Computed values

Compound	Symmetry	Case	Method	Result
ordered TiGe0.5Si1.5	C2221	Al_Ge defect, 1 in every 4 substituted	PBEsol	density of states within about 0.4 eV of the Fermi level 0.394 states/eV per atom
NaCl-type neodymium monosulfide	-	neutral V_Nd defect, calculated in a cell of 32 atoms	r2SCAN	density of states within about 0.4 eV of the Fermi level 1.063 states/eV per atom; spin polarisation near the Fermi level 75.76 %; net spin moment of the cell 52.29 μB; largest spin moment on one atom 3.332 μB
NbZrTi2Si4	Pm	Ge_Si defect (site 1 of 4), doped with 25% germanium	PBEsol	density of states within about 0.4 eV of the Fermi level 0.440 states/eV per atom
PdCo5NiAgIn4	Pmm2	-	PBE	density of states within about 0.4 eV of the Fermi level 1.079 states/eV per atom; spin polarisation near the Fermi level -49.04 %; largest spin moment on one atom 1.386 μB
Mn2Al5	P4/mbm	-	LDA	density of states within about 0.4 eV of the Fermi level 0.494 states/eV per atom; spin polarisation near the Fermi level -21.84 %; largest spin moment on one atom 2.261 μB
Ni4AgCuSb2	P4/mmm	-	PBE	density of states within about 0.4 eV of the Fermi level 0.545 states/eV per atom
Mg6CuSb	Amm2	Cd_Mg defect (next to 2 Cu and 10 Mg), doped with 4.17% cadmium	PBEsol	density of states within about 0.4 eV of the Fermi level 0.344 states/eV per atom
HfTiSi4	P2/c	-	r2SCAN+rVV10	density of states within about 0.4 eV of the Fermi level 0.308 states/eV per atom
SnSi2Ge3	P3m1	neutral Si_Sn defect, calculated in a cell of 24 atoms	PBEsol	density of states within about 0.4 eV of the Fermi level 0.077 states/eV per atom
AgCuAl2	P2/m	-	r2SCAN	density of states within about 0.4 eV of the Fermi level 0.316 states/eV per atom
CrNb3S6	P6322	-	AM05	density of states within about 0.4 eV of the Fermi level 0.278 states/eV per atom; spin polarisation near the Fermi level 48.26 %; largest spin moment on one atom 2.677 μB
Ti4AlC2As	P-6m2	neutral Al_As defect, calculated in a cell of 32 atoms	optB88-vdW	density of states within about 0.4 eV of the Fermi level 0.463 states/eV per atom
NbSeTe	P-3m1	Sb substituting for Se, 1 in 8	optB88-vdW	density of states within about 0.4 eV of the Fermi level 0.694 states/eV per atom
6R-calcium disilicide	-	Ga_Si defect (site 1 of 2), 1 in every 16 substituted	r2SCAN	density of states within about 0.4 eV of the Fermi level 0.140 states/eV per atom
HfZrTi2Si8	Cm	-	PBEsol	density of states within about 0.4 eV of the Fermi level 0.271 states/eV per atom; energy of mixing from HfTiSi4 and ZrTiSi4 in the Amm2 structure 0.120 meV/atom
breithauptite (nickel antimonide)	P63/mmc	-	LDA	density of states within about 0.4 eV of the Fermi level 0.553 states/eV per atom